NiSi2 (Fm-3m), In on Ni's site by PBEsol (remark: not checked against measurements) => relaxation volume 25.1 Å³, slope of the formation energy with tensile biaxial strain in the (001) plane -144 meV/%, slope of the formation energy with tensile strain under uniaxial stress along [100] -42 meV/%